DFT results

r²SCAN with HSE06 band edges gives N incorporated on the O sublattice (N_O) in Ca2VO4Cl in Pbcm, #57 (Wyckoff position 8e (0.46, 0.23, 0.62), at the chemical potential limit most favorable to the defect) a formation energy with Fermi level at valence band top (charge +3) of -0.18 eV, a formation energy with Fermi level at valence band top (charge +2) of 0.20 eV, a formation energy with Fermi level at valence band top (charge +1) of 0.98 eV, a formation energy with Fermi level at valence band top (charge 0) of 2.73 eV and a formation energy with Fermi level at valence band top (charge -1) of 4.61 eV.

r²SCAN+rVV10 with HSE06 band edges predicts that O incorporated on the As sublattice (O_As) in Ba2MgAs2 in Cmc21, #36 (4a (0, 0.17, 0.71)) has a zero phonon line (hole capture at charge 0) of 1.27 eV, a relaxation energy (hole capture at charge 0) of 0.31 eV, a mean phonon energy (hole capture at charge 0) of 24 meV, a lower bound on the Huang Rhys factor (hole capture at charge 0) of 12.6, a classical barrier to nonradiative capture (hole capture at charge 0) of 0.74 eV and an emission peak if radiative (hole capture at charge 0) of 0.96 eV.

r²SCAN+rVV10 predicts that a dilute S solute in alpha-SnO in P4/nmm (remark: it replaces O) has a heat of solution at saturation of 1.66 eV, a change of volume of 12.6 Å³ per solute atom and a strongest binding with a neighbouring vacancy of 1.22 eV.

r²SCAN with HSE06 band edges gives the Co interstitial (Co_i) in WO3 in P21/c, #14 (at the defect's most favorable μ limit) (remark: further charges may be stable) a formation energy with Fermi level at valence band top (charge +4) of -7.17 eV, a formation energy with Fermi level at valence band top (charge +3) of -6.05 eV, a formation energy with Fermi level at valence band top (charge +2) of -4.75 eV, a formation energy with Fermi level at valence band top (charge +1) of -1.94 eV, a formation energy with Fermi level at valence band top (charge 0) of 0.64 eV and a formation energy with Fermi level at valence band top (charge -1) of 3.54 eV.

r²SCAN with HSE06 band edges gives the O vacancy (V_O) in orthorhombic CaGeO3 perovskite (Wyckoff position 8d at (0.21, 0.54, 0.71)) a zero phonon line (hole capture at charge +1) of 3.06 eV, a relaxation energy (hole capture at charge +1) of 1.13 eV, a mean phonon energy (hole capture at charge +1) of 58 meV, a lower bound on the Huang Rhys factor (hole capture at charge +1) of 19.5, a classical barrier to nonradiative capture (hole capture at charge +1) of 0.83 eV and an emission peak if radiative (hole capture at charge +1) of 1.93 eV.

r2SCAN gives Pr3Pd6Sb5 in Pmmn a states at Fermi level with spin-orbit coupling of 0.43 per eV per atom.

r²SCAN with HSE06 band edges gives interstitial Mg in brannerite-type MgV2O6 in C2/m (remark: further charges may be stable) a unpaired electrons (charge +2) of 0.00 and a unpaired electrons (charge +1) of 1.

r2SCAN gives a (100) slab of Y2NiPt3Ge4 in P-4m2, #115 (outermost layer YNiPtGe2, subsurface YPt2Ge2) a work function of 4.2 eV.

r²SCAN with HSE06 band edges predicts that V on Ga's site in InGa3N4 in Cm (site 2a at 0.5 0 0.5) has a transition level above valence band (+2/+1) of 1.25 eV, a transition level below conduction band (+2/+1) of 0.93 eV, a transition level above valence band (+1/0) of 1.95 eV and a transition level below conduction band (+1/0) of 0.23 eV.

r2SCAN predicts that a (0001) slab of Sc4RhPt2Zn in R-3m, #166 (outermost layer Zn, subsurface Sc) has a work function of 4.0 eV.

DD-RSH-CAM predicts that the S vacancy (V_S) in CaAgScS3 in P21/m, #11 (atomic position 2e: 0.69, 0.25, 0.96) (remark: further charges may be stable; From another starting structure this defect rearranged the whole cell, so a lower form exists, its energies are upper limits, and its levels may be wrong) has a transition level above valence band (+2/0) of 0.47 eV and a transition level below conduction band (+2/0) of 1.52 eV.

r2SCAN predicts that a (112) slab of tetragonal Rb2KScF6 (outermost layer 2 F, subsurface F, from the bulk band edges) has an ionization potential of 8.4 eV.